Simulation summary

At the r2SCAN level, Nb$_4$MoGe$_3$ [I4/mcm] shows a computed bandgap energy of 0.00 eV.
At the r2SCAN level, SrCaB$_{10}$C$_4$N$_4$H$_6$ [Cm] shows a computed bandgap energy of 1.96 eV.
According to HSE06, Ca8Ga12O25(O2) [Cmm2] has a computed bandgap energy of 4.21 eV.
At the HSE06 level, Li2TiGeO5 [P4/nmm] shows a computed bandgap energy of 5.55 eV.
According to HSE06, Be2SnSiAs4 [Pc] has a computed bandgap energy of 1.01 eV.
At the G0W0 with spin-orbit coupling level, ordered MgTe$_{0.25}$Se$_{0.75}$ [R$\bar{3}$m] shows a computed bandgap energy of 1.68 eV.
According to r2SCAN, CuHf$_2$BTe$_2$ [P3m1] has a computed bandgap energy of 0.00 eV.
According to r2SCAN+U, AlCrSbO6 [P42nm] has a computed bandgap energy of 0.74 eV.
At the HSE06 level, GdCuGaGe$_{24}$Si$_{32}$P$_5$ [P1] shows a computed bandgap energy of 0.62 eV.
At the DD-RSH-CAM with spin-orbit coupling level, WTeF$_4$ [I4mm] shows a computed bandgap energy of 4.36 eV.
According to HSE06, PbMg$_2$ZrO$_6$ [R3] has a computed bandgap energy of 3.29 eV.
At the HSE06 level, AgGaTeSe [I2$_1$2$_1$2$_1$] shows a computed bandgap energy of 1.32 eV.
At the HSE06 level, Dy$_{10}$TiSi$_9$O$_{34}$ [Cm] (remark: 4f levels left out) shows a computed bandgap energy of 3.83 eV.
At the HSE06 level, K3Ag3Bi2 [R-3m] shows a computed bandgap energy of 1.53 eV.
At the HSE06 level, SrWO4 [I41/amd] shows a computed bandgap energy of 6.15 eV.
At the r2SCAN level, YAuTe2 [P3m1] shows a computed bandgap energy of 0.74 eV.
At the HSE06 level, Sr$_2$FeTiO$_6$ [Fm$\bar{3}$m] shows a computed bandgap energy of 0.00 eV.
At the r2SCAN level, HfZn [R$\bar{3}$m] shows a computed bandgap energy of 0.00 eV.
At the r2SCAN level, D022 TaPd$_3$ shows a computed bandgap energy of 0.00 eV.
According to HSE06, MgZn$_5$O$_6$ [C2] has a computed bandgap energy of 2.80 eV.
According to r2SCAN, Ir$_2$Ga [P2/m] (ISPIN = 1) has a computed bandgap energy of 0.00 eV.
According to HSE06, monoclinic gadolinium molybdate has a computed bandgap energy of 4.99 eV.
According to HSE06+D3, CaSc$_2$Se$_4$ [R$\bar{3}$m] has a computed bandgap energy of 2.03 eV.
At the DD-RSH-CAM with spin-orbit coupling level, Ba$_9$Hg$_2$Te$_9$ [I4/mmm] shows a computed bandgap energy of 1.75 eV.